First-principles data

MS0 gives a neutral O vacancy (site 1 of 4) in HgB4O7 (space group Pmn21) (48-atom cell) a calculated largest eigenvalue gap in the neighborhood of the Fermi level of 2.464 eV and a calculated E_gap (HOMO-LUMO) of 0.000 eV.
HSE06 gives a silver atom occupying a rhodium lattice site in RhPtGe2 (space group Pmn21) (on 1 of 8 sublattice sites) a substitution energy E_sub of 2.37 eV.
rSCAN gives Mg2Cd3ZnTe6 (space group Cm) (remark: doubtful: it includes the strain energy of another functional's geometry) a ΔHf of -0.72 eV per atom.
PBEsol0 predicts that Al10As8BiP (space group P-4) (remark: doubtful: it includes the strain energy of another functional's geometry) has a ΔH_mix relative to Al5As4Bi (I-4) and Al5As4P (I-4) of 7.781 meV per atom.
r²SCAN predicts that a (11-20) slab of TaWN (space group P3m1) (7.6 Å thick film) has a WF of 3.91 eV.
LDA gives a fluorine atom occupying an oxygen lattice site (4-fold site) in CaCu2O3 (space group Pmmn) (on 1 of 24 sublattice sites) a density of states N(E) averaged over approximately EF ± 0.4 eV of 0.303 states/eV per atom.
PBEsol predicts that Ta2Co2Al (space group P4/mbm) has a ΔHf of -0.32 eV per atom.
r²SCAN predicts that S substituting for Te in GaSiTe4 (space group I-4) (1 in 20) has a cell parameter along the c axis of 10.70 angstrom, an average distance from the dopant site to its 2 nearest neighbors of 2.196 angstrom and a relative change in volume per atom of -0.787 %.
HISS+SOC predicts that a (11-20) slab of NiAs-type MgSe (space group P63/mmc) (11.5 Å thick film) has an E_vac − E_CBM of 3.22 eV.
r2SCAN-L gives Fe6SiGe2 (space group P31m) a density of states N(E) averaged over approximately EF ± 0.4 eV of 0.578 states/eV per atom, an electron spin polarization in an energy window around EF of -64.67 % and a maximum local spin moment of 2.445 μB.
optPBE-vdW gives a neutral Zn-on-Mg antisite in MgZn5S5Se (space group P3m1) (48-atom cell, from the pure elements) a ΔEf of 1.37 eV.
PBEsol gives a silicon atom occupying a germanium lattice site (8-fold site) in Ca5Ge3 (space group I4/mcm) (on 1 of 12 sublattice sites) a density of states N(E) averaged over approximately EF ± 0.4 eV of 0.537 states/eV per atom.